First-principles data

CaAl4 in I4/mmm, (112) surface / r2SCAN / E$_{vac}$ − E$_{F}$ 3.98 eV
alpha-NaVO$_{3}$, Ca-for-Na substitution / the study of a defect in HSE06 (on r²SCAN's structures) / distance of the deepest charge transition level from the closer band edge, calculated with HSE06 1.20 eV / HSE06 donor transition level of the dopant below the conduction-band minimum 1.20 eV
Al5O7(OH) in P63mc / HSE06 / E$_{form}$ -2.93 eV atom⁻¹
monoclinic Ca1 Ge1 O5 Sn1 in C2/c, monoclinic / r²SCAN for the defects, against the other code's G0W0 band edges / p-type pinning level above the G0W0 valence band edge 1.91 eV / n-type doping limit below the G0W0 CBM 0.05 eV
tetragonal barium platinum germanide (BaPtGe$_{3}$) in I4mm, tetragonal, (110) slab / r2SCAN / surface energy σ 0.82 J m-2
orthorhombic intermetallic Ti$_{3}$V$_{2}$Mn$_{3}$ in Immm, orthorhombic / r2SCAN / K$_{0}$ 101 GPa
orthorhombic intermetallic PuIn$_{4}$ in Imma, orthorhombic / r2SCAN / average volume per atom 25.4 Å³/atom
tetragonal As4 Cd1 Ge2 Mg1 in I-4, tetragonal, (103) slab / r²SCAN+rVV10 / surface energy σ 0.82 J m-2
hexagonal Cu1 Ge1 Se7 Y3 in P6$_{3}$, hexagonal / r2SCAN / theoretical band-gap energy 1.48 eV
Zr2Ta3Si4 in P21/c / r2SCAN / ρ$_{calc}$ 9.36 g/cm³ / decomposition energy ΔE$_{d}$ (compound minus competing phases) -68 meV/atom / E$_{coh}$ 6.86 eV atom⁻¹ / electronic density of states at the Fermi level N(E$_{F}$) 0.30 per eV per atom
trigonal Mg2 O8 P2 Sr1 in P-3, trigonal / HSE06 / theoretical band-gap energy 6.68 eV
Ga3W(NO2)4(NO3)16 in P1 / HSE06 / theoretical min. direct gap 1.79 eV
monoclinic strontium zirconium ruthenium oxide (Sr$_{4}$ZrRu$_{3}$O$_{12}$) in C2/m, monoclinic / r2SCAN / ρ$_{calc}$ 5.89 g/cm³ / decomposition energy ΔE$_{d}$ (compound minus competing phases) 23 meV/atom / E$_{coh}$ 5.71 eV atom⁻¹
orthorhombic C1 Ge1 Ti3 in Cmcm, orthorhombic, (130) slab / r2SCAN / E$_{vac}$ − E$_{F}$ 4.20 eV
monoclinic intermetallic Mn$_{3}$Pt$_{7}$ in C2/m, monoclinic / r2SCAN / E$_{form}$ -0.55 eV atom⁻¹
orthorhombic hafnium titanium oxide (Hf$_{2}$TiO$_{6}$) in Pbcn, orthorhombic / HSE06 / theoretical min. direct gap 5.15 eV